Calculated properties

crystal & space group & case & theory & remark & ⁶⁹Ga A-tensor eigenvalue of least magnitude [MHz] & ⁶⁹Ga A-tensor eigenvalue of intermediate magnitude [MHz] & gallium-69 hyperfine parameter along the principal axis of strongest coupling [MHz] \\
\hline
wurtzite GaN & P63mc & hydrogen interstitial (H_i), charge 0, spin 1/2, about C3v symmetry, nucleus: Ga with 4 N at 1.94 to 1.95 Å, 4.06 Å from the atom with the most spin, mean of 3 alike & hybrid DFT (HSE06) & this charge is never the stable one; the isotropic part lacks core polarization & 72.1 & 72.1 & 92.5 \\